1. α-cristobalite SiO2(101) at a single-silanol coverage of 4.9 groups/nm², etch step (*NH)(*O)2SiF + HF(g) → (*NH)(*O)SiF2 + *OH (HF breaking the Si-O back bond; NH in place of one of the site's O neighbours), computational cell spanning 1.63 nm² in the surface plane: HSE06-D3(BJ)//r2SCAN+rVV10 with a ωB97M-V cluster correction (remark: r2SCAN+rVV10 missed its lab check on barriers) activation barrier (from the adsorbed state) 1.57 eV, transition-state energy (relative to the separated reactants) 0.94 eV, reverse barrier 0.54 eV